[DFT-LDA] VNbO4 (I-4m2) (remark: doubtful: it includes the strain energy of another functional's geometry): enthalpy of formation = -2.87 eV per atom
[rSCAN] Sc2O2Te (I4/mmm): calculated band gap Eg = 0.32 eV
[rVV10] SbBN2 (P-6m2): min. optical phonon freq. at Γ (imag. as negative) = -228.4 cm^-1
[LAK] rocksalt SnTe (Fm-3m), ε_biax = +1% in the (001) plane: strain energy = 2.537 meV per atom, ⟨σ∥⟩ (tension positive) = 0.989 GPa
[GGA-PBE] ZnMgSe2 (R3m), +3% [0001] uniaxial strain: strain energy = 5.227 meV per atom, σ (uniaxial, tension positive) = 2.242 GPa
[PW91] Ti2VPtGe4 (Pm), at 4 GPa: electronic density of states near the Fermi level (within about 0.2 eV) = 0.544 states/eV per atom
[r²SCAN] NbTa2TiN4 (R3m), under 8 GPa: cell volume per atom = 10.1 Å³/atom
[PBE0] Ga3InSe4 (P3m1): calculated band gap Eg = 2.06 eV